[r2SCAN+DMFT at 600 K with no U on the anions] Ti₂AlN MAX phase: DMFT optical conductivity integrated up to 0.5 eV, normalized to the band-structure value = 96 %, DMFT luminous transmittance of a 10 nm thick metallic film = 23 %, α_sol (flat surface, DMFT) = 46.9 %, α(5000 nm) from DMFT = 35.8 per μm, R(5000 nm) from DMFT = 92 %, E_g from paramagnetic DMFT optics = 0.0 eV [experiment: band gap = 0 eV (MAX phase, a metal, no gap)]
[r2SCAN+DMFT at 600 K with no U on the anions] Ti₃O in P3̄1c: DMFT optical conductivity integrated up to 0.5 eV, normalized to the band-structure value = 103 %, DMFT luminous transmittance of a 10 nm thick metallic film = 21 %, α_sol (flat surface, DMFT) = 43.6 %, α(5000 nm) from DMFT = 14.2 per μm, R(5000 nm) from DMFT = 69 %, E_g from paramagnetic DMFT optics = 0.0 eV
[r2SCAN+DMFT at 600 K with no U on the anions] LaIr₂O₆ in P3̄1m (remark: as a metal, which may be false): DMFT optical conductivity integrated up to 0.5 eV, normalized to the band-structure value = 95 %, daylight transmittance at a film thickness of 10 nm from dynamical mean-field theory = 89 %, DMFT solar absorptance of a flat metal surface = 73 %, α(633 nm) from DMFT = 4.7 per μm, R(633 nm) from DMFT = 7 %, E_g from paramagnetic DMFT optics = 0.0 eV
[r2SCAN+DMFT at 600 K with no U on the anions] Ti₄GeN₃ in P6₃/mmc: DMFT optical conductivity integrated up to 0.5 eV, normalized to the band-structure value = 96 %, daylight transmittance at a film thickness of 10 nm from dynamical mean-field theory = 30.8 %, DMFT solar absorptance of a flat metal surface = 35 %, α(633 nm) from DMFT = 84.4 per μm, R(633 nm) from DMFT = 70 %, E_g from paramagnetic DMFT optics = 0.0 eV
[r2SCAN+DMFT at 600 K with no U on the anions] Ti6In2O in C2/m: DMFT optical conductivity integrated up to 0.5 eV, normalized to the band-structure value = 98 %, DMFT luminous transmittance of a 10 nm thick metallic film = 30 %, α_sol (flat surface, DMFT) = 46.7 %, α(5000 nm) from DMFT = 22.5 per μm, R(5000 nm) from DMFT = 80 %, E_g from paramagnetic DMFT optics = 0.0 eV
[r2SCAN+DMFT at 600 K with no U on the anions] BaRu₂O₆ in P3̄1m (remark: as a metal, which may be false): DMFT optical conductivity integrated up to 0.5 eV, normalized to the band-structure value = 99 %, daylight transmittance at a film thickness of 10 nm from dynamical mean-field theory = 79.7 %, E_g from paramagnetic DMFT optics = 0.0 eV
[r2SCAN+DMFT at 600 K with no U on the anions] Sc₄TiN₄ in I4/m: DMFT optical conductivity integrated up to 0.5 eV, normalized to the band-structure value = 99 %, DMFT luminous transmittance of a 10 nm thick metallic film = 57 %, α_sol (flat surface, DMFT) = 55.4 %, α(5000 nm) from DMFT = 30.9 per μm, R(5000 nm) from DMFT = 90 %, E_g from paramagnetic DMFT optics = 0.0 eV
[r2SCAN+DMFT at 600 K with no U on the anions] Ba₃Ru₂TaO₉ in P6₃/mmc: DMFT optical conductivity integrated up to 0.5 eV, normalized to the band-structure value = 100 %, daylight transmittance at a film thickness of 10 nm from dynamical mean-field theory = 83.9 %, E_g from paramagnetic DMFT optics = 0.0 eV